Simulation summary

At the r2SCAN+rVV10 level, Ca2MgBr6 (P-31m) shows a magnetic moment of 0.00 μB/atom.
At the r2SCAN+rVV10 level, Cl6 Co1 Rb2 Tl1 (Fm-3m) (spin-unpolarized) shows a density of 3.94 g/cm³ and a cohesive energy of 3.24 eV/atom.